First-principles data

* gaseous ZrCl3(NH2), name: amidotrichlorozirconium: r²SCAN-D4//ωB97X-D3(BJ) (remark: not checked against measurements) vertical ionisation energy (VIE) 10.02 eV, adiabatic ionization energy 9.55 eV, electron affinity at the fixed neutral geometry 0.46 eV, adiabatic electron affinity (AEA) 0.97 eV, anion VDE 1.50 eV
* amorphous In-Ga-Zn oxide (In:Ga:Zn = 3:1:1), In atom (bonded to 4 O and 1 H; to 5 O without the defect; 1.94 Å from the defect) at an O vacancy holding one H (charge +1; as H on metal; the missing O was bonded to 2 In and 2 Zn; nearest metals Zn at 2.0 Å, In at 2.1 Å, In at 2.4 Å, Zn at 2.6 Å and Zn at 3.1 Å): HSE06 on r²SCAN geometries (remark: such values missed their lab check, which had only other elements; a learned potential made the glass) ¹¹⁵In quadrupolar coupling constant C_Q -292 MHz
* bare C54-TiSi2(001), H2 adsorbed, 1.57 nm² cell: transition-state theory on r²SCAN+rVV10 (remark: not checked against measurements; the slab has a lower form) Arrhenius activation energy for molecular desorption (250 °C) 0.33 eV, log10 of the desorption prefactor of the molecularly adsorbed species in s⁻¹ at 250 °C 14.7, base-10 logarithm of the rate constant for desorption of the intact molecule in s⁻¹ at 150 °C 10.8, base-10 logarithm of the rate constant for desorption of the intact molecule in s⁻¹ at 250 °C 11.5, base-10 logarithm of the rate constant for desorption of the intact molecule in s⁻¹ at 350 °C 12.0, base-10 logarithm of the rate constant for desorption of the intact molecule in s⁻¹ at 450 °C 12.4
* the aqueous cleavage of the Si-N bond of Si(NH2)(OH)2-NHSiH3 (a cluster model of silicon nitride) by H3PO4, 3 further explicit waters, etchant at 1 mol/L, associative path: ωB97M-V/SMD//B3LYP-D4 (remark: this method missed its lab check) product complex (PC) electronic energy relative to infinitely separated reactants -101.5 kJ/mol
* Al in No. 225, Y substituting for Al at an intrinsic stacking fault (ISF) on (111): r²SCAN (VASP) (remark: not checked against measurements) E<sub>seg</sub> at the site nearest the fault plane, negative for binding -0.310 eV
* free-standing monolayer h-BN: r²SCAN+rVV10+SOC (remark: such values missed their lab check) VBM relative to the vacuum level -6.04 eV
* gaseous BMeF⁺, singlet, cation of: fluoro(methyl)boron: ωB97X-D3(BJ) Hirshfeld atomic charge of B 0.66 e, q<sub>Hirshfeld</sub>(CH₃) 0.30 e, Hirshfeld atomic charge of F 0.04 e
* surface step SiClN(CH<sub>3</sub>)<sub>2</sub>(ads) → N(CH<sub>3</sub>)<sub>2</sub>(ads) + SiCl(ads) on CsCl-structured RuSi(110) with mixed Ru/Si termination: RPBE//rev-vdW-DF2 (remark: not checked against measurements) surface reaction energy ΔE, each adsorbate in its own cell 0.92 eV
* perovskite SrTiO3 with 1 Ti vacancy and 2 O vacancies in 4 formula units, lowest arrangement found, stress-free, space group P1, pseudocubic axes a ≤ b ≤ c: r²SCAN+rVV10 (remark: not checked against measurements; functionals disagree on whether it's polar; omits the quantum motion that keeps real SrTiO3 non-polar; includes local shifts around the defects) avg. Ti polar shift ∥ a 0.119 Å, mean polar displacement Δ_Ti along b 0.050 Å, average c-axis polar displacement of titanium atoms 0.047 Å
* wurtzite AlN with a pair of Sc atoms on Al sites at the 180° domain wall on (10-10), IDB*, zigzag orientation, q = 0, defect components at r<sub>1</sub> = (0.333, 0.667, 0) and r<sub>2</sub> = (0.333, -0.333, 0) (non-polar parent cell), wall cross-section 93 Å² per defect: PBEsol on r²SCAN+rVV10 geometries (remark: not checked against measurements) defect–wall interaction energy, with attraction counted as positive 0.126 eV, abs(E<sub>domain</sub> 1 − E<sub>domain</sub> 2) of the defect 0.001 eV
* amorphous HfO<sub>2</sub> surface with an OH density of 6.7 nm⁻², reaction O-H* + HfCp(NMe2)3 → O-Hf(C5H5)(NMe2)2* + HNMe2 (HfCp(NMe2)3 = (cyclopentadienyl)tris(dimethylamido)hafnium) at a full inhibitor layer of aniline (bound by aniline + OH* → C6H6N* + H2O; 4.2 per nm²), supercell area 1.19 nm², p<sub>gas</sub> = 10 Pa: transition-state theory on optB88-vdW//r²SCAN+rVV10 (remark: not checked against measurements; a spectator ligand has slipped on or left its metal; a surface atom is drawn up, over an unknown barrier; an unconfirmed saddle; one patch of a glass that a learned potential made; with estimated vibrations) log10 of the net rate per site in s⁻¹ at 150 °C, ignoring competing reactions -21.7, log10 of the net rate per site in s⁻¹ at 250 °C, ignoring competing reactions -18.9, log10 of the net rate per site in s⁻¹ at 350 °C, ignoring competing reactions -17.0
* reaction Ir(MeCp)(chd)* + O* → Ir(cyclo[CH2CHCHCHCHCH])(MeCp)* + OH* on Ir(111) precovered with 5.0 O per nm², 1.61 nm² cell, chd: 1,3-cyclohexadiene: RPBE//rev-vdW-DF2 E<sub>a</sub> relative to separately adsorbed reactants 0.80 eV
* bare TiN(100), reaction SiMe2(NMe2)2 → SiMe2(NMe2)* + NMe2* (dissociative adsorption), 1.16 nm² cell: r²SCAN+rVV10 (remark: crowded by its periodic images) ZPE correction to the transition state energy, referenced to the separated reactants -0.05 eV
* ScF<sub>3</sub> bulk phase in Pm-3m, etch reaction ScF3(s) + NH3(g) → ScF3(NH3)(g): RPBE//r²SCAN+rVV10 (remark: only r2SCAN+rVV10 has a lab check's verdict) overall reaction energy per atom removed 1.26 eV
* hydroxylated α-cristobalite SiO<sub>2</sub>(101) (single silanols, 4.9 OH/nm²), Si atom (in Cl3H2HfO3Si; bonded to O and 3 Cl) of the adsorbed product of the step Hf-O-H* + SiCl4 → Hf-O-SiCl3* + HCl (earlier: HfCl4 binds at O-H and loses Cl as HCl, then H2O replaces the grafted group's Cl with OH, releasing HCl (three times)), adsorbed at a surface density of 0.61 × 10¹⁴ per cm²: PBEsol ΔSCF on r²SCAN+rVV10 geometries (remark: its lab check passed, but had no case like this; the product may have lower forms) E<sub>B</sub>(Si 2p3/2) (adsorbate-free surface E<sub>vac</sub> = 0, calibrated to one experimental line) 108.68 eV, Si 2p3/2 binding energy shift relative to the substrate peak 0.28 eV
* VSi2 in P6222, Si vacancy: PBEsol + transition-state theory with r²SCAN vibrations (remark: the same calculation in r2SCAN missed its lab check on diffusion in compounds) log10 of the defect diffusivity in the basal plane in cm²/s at 300 °C -7.6
* GeH<sub>2</sub>(SiH<sub>3</sub>)–OH + H<sub>3</sub>O⁺(aq) (Ge–O acid hydrolysis, SiGe cluster model), 1 M etchant, 3 more waters treated explicitly, associative channel: LC-ωPBE-D3(BJ)/SMD//B3LYP-D4 (remark: this method missed its lab check) largest free energy barrier at 25 °C measured from the reactants or any preceding minimum 32.7 kJ/mol, log10 of the pseudo-first-order Eyring rate constant per bond in s⁻¹ at 25 °C and 1 mol/L etchant 7.1
* ferroelectric o-phase (Pca21) HfO<sub>2</sub> (001) layer between two grounded Hf (0001) contacts, 8 cation planes thick, hcp Hf strained to fit the film, abrupt single-domain model, polarization counted from cubic fluorite, planes counted from the interface that the polarization points away from: r²SCAN+rVV10 (remark: not checked against measurements; the electrode is strained by up to 5.6%) Fermi-level density of states of cation layer 7 0.018 per eV per cation, Fermi-level density of states of cation layer 8 0.28 per eV per cation
* AlN, point defect N<sub>Al</sub>, charge +1, spin 1/2, about Cs symmetry, nucleus: N with 1 N at 1.44 Å and 3 Al at 1.98 to 2.11 Å, 1.44 Å from the atom with the most spin: HSE06 N<sub>p</sub>↑ − N<sub>p</sub>↓ in the atom's PAW sphere 0.031 electrons
* NiSi in Pnma, interstitial Co: RPBE on r²SCAN geometries (remark: not checked against measurements; it pushes an atom of Ni off its site) Co defect formation energy (reference: elemental bulk Co) 0.50 eV
* the gas-phase dissociative ionization e⁻ + GeH2(OMe) → GeH2⁺ (as loosely held pieces) + OCH3 + 2 e⁻: r²SCAN-D4//ωB97X-D3(BJ) (remark: not checked against measurements) reaction threshold energy from thermochemistry at 0 K 11.57 eV
* (La, W) co-doped anatase TiO<sub>2</sub> (2 La_Ti + 1 W_Ti in 8 f.u.), energetically most favorable arrangement found, stress-free cell (P1), referred to ideal anatase axes with a ≤ b, mechanically clamped single-domain response at 0 K: GGA-PBEsol (remark: the same calculation in r2SCAN+rVV10 missed its lab check; the anatase cell is probably only metastable; the anatase cell is partly reconstructed) isotropic average of the static dielectric tensor 29.9, static ε<sub>r</sub> (E ∥ a) 45.0, static dielectric constant along b 27.3, static ε<sub>r</sub> along c 17.2
* Si<sub>4</sub>O<sub>5</sub>N<sub>2</sub>/Si(001) system, interface-1: TASK (remark: one small model of the interface; the same calculation in HSE06 missed its lab check) ΔE<sub>v</sub> (Si VBM − a-Si<sub>4</sub>O<sub>5</sub>N<sub>2</sub> VBM) 2.37 eV, ΔE<sub>C</sub> = E<sub>C</sub>(a-Si<sub>4</sub>O<sub>5</sub>N<sub>2</sub>) − E<sub>C</sub>(Si) 3.25 eV
* amorphous indium-zinc oxide (1:5 In:Zn), Zn atom (bonded to 5 O; 3.52 Å from the defect) at an O vacancy (charge +2; the missing O was bonded to 3 In and 2 Zn; nearest metals In at 2.5 Å, In at 2.5 Å, Zn at 2.5 Å, In at 2.6 Å and Zn at 2.7 Å): HSE06 on r²SCAN geometries (remark: such values missed their lab check; a learned potential made the glass; the sign means little, as η is near 1) C_Q(⁶⁷Zn) -9.9 MHz
* bare (110) face of NiAl, Si atom (bonded to 3 H, and to 2 Ni of the surface; one of 2 alike) of intact adsorbed Si2H6, adsorbed at a surface density of 1.08 × 10¹⁴ per cm²: r²SCAN+rVV10 (remark: partly dissociated, with a bond stretched by over 18%) min. Si-H bond distance 1.49 Å, distance from Si to its farthest bonded H neighbor 1.71 Å, minimum Si–Ni bond distance to the substrate 2.28 Å, longest adsorbate–surface Si–Ni bond 2.32 Å, z − z(top heavy atom of the adsorbate-free surface) 1.9 Å
* polar orthorhombic ZrO<sub>2</sub> containing Sn on 6.25% of cation sites and uncompensated V_O on 1.56% of O sites, cell and ions relaxed to zero stress, single Zr<sub>30</sub>Sn<sub>2</sub>O<sub>63</sub> SQS cell: r²SCAN+rVV10 (remark: not checked against measurements) polycrystalline bulk modulus in the Hill approximation 190 GPa, Hill-averaged shear modulus 101 GPa
* isolated neutral V–Sr diatomic system, lowest-energy spin-unrestricted solution found: scalar-relativistic r²SCAN net unpaired electron count at an internuclear distance of 0.25 Å 1, net unpaired electron count at an internuclear distance of 0.3 Å 1, net unpaired electron count at an internuclear distance of 0.35 Å 3, net unpaired electron count at an internuclear distance of 0.4 Å 3, net unpaired electron count at an internuclear distance of 0.45 Å 3, net unpaired electron count at an internuclear distance of 0.5 Å 3
* otherwise H-covered Ge(001)-2×1, reaction Si2H6(g) → SiH3* + SiH3* (dissociative adsorption; SiH3 goes to the Ge atom and SiH3 to the Si atom) at the two atoms of one dimer (bare Ge and bare Si), 2.56 nm² cell: r²SCAN+rVV10 zero-point vibrational energy (ZPVE) correction to the barrier height, measured from the adsorbed state -0.06 eV, ZPE correction to the transition state energy, referenced to the separated reactants -0.04 eV, change in zero-point energy on adsorption, before reaction 0.02 eV, zero-point energy correction to the reaction energy from the separated reactants to the product 0.04 eV
* gas-phase dissociation SnH3(SMe)⁻ → SnH2(SMe)⁻ + H: ωB97M-V//ωB97X-D3(BJ) (remark: not checked against measurements) 0 K dissociation energy 1.02 eV
* elementary step SiF<sub>2</sub>* → SiF* + F* on O-covered Mo(110) with 10.7 preadsorbed O atoms per nm², 1.12 nm² surface supercell: RPBE//rev-vdW-DF2 (remark: the layer has a lower arrangement that the search missed; the layer rearranges into a higher form than its reference, and a lower one may exist) reverse activation energy relative to the separately adsorbed products 1.19 eV, coverage-induced shift of the transition-state energy from its clean-surface value, both relative to the gas phase 1.43 eV
* bare amorphous Al2O3, MoCl5 adsorbed, 1.11 nm² cell, gas at 10 Pa: transition-state theory on rev-vdW-DF2//r²SCAN+rVV10 (remark: this method missed its lab check on desorption; one patch of a glass that a learned potential made; the adsorbed molecule has a nearly broken bond) log10 of the equilibrium fractional coverage by the intact molecule at 250 °C, ignoring reactions 0.0
* non-crystalline InGaZnO<sub>4</sub>, O atom (of a hydroxyl; neighbours Zn at 1.98 Å (which has 4 O), In at 2.32 Å (6 O), In at 2.37 Å (7 O); H at 0.990 Å; 0.99 Å from the defect) at interstitial H (charge -1; as a hydroxyl; nearest metals In at 2.6 Å, Zn at 2.6 Å, Ga at 2.7 Å, In at 2.7 Å and In at 2.7 Å): r²SCAN ΔSCF (remark: a learned potential made the glass; metals trap two of the electrons, and in HSE06 such forms are almost never as stable as charge +1; without the cell's charged background, about 0.2 eV higher per unit of positive charge) O 1s BE shift vs. mean O BE of the defect-free film 0.00 eV